Computed values

Pb2B2SiO7 (P-421m, No. 113), lattice fixed to that of Ca2B2SiO7 | DFT (r2SCAN) | directionally averaged hole effective mass (harmonic mean): 5.513 m_e
Sc2Te3 (R-3c, No. 167) | DFT-LDA | directionally averaged hole effective mass (harmonic mean): 0.140 m_e
MgBaSbH (P4/nmm, No. 129) | PBEsol+D3 | directionally averaged hole effective mass (harmonic mean): 0.331 m_e | arithmetic mean of the Voigt and Reuss shear moduli: 26.59 GPa | Young's modulus (Voigt–Reuss–Hill average): 64.19 GPa | C11: 89.73 GPa | C12: 17.37 GPa
NbLuO4 (I41/a, No. 88), lattice fixed to that of LuBiO4 | r²SCAN+D3(BJ) (remark: doubtful) | directionally averaged hole effective mass (harmonic mean): 2.268 m_e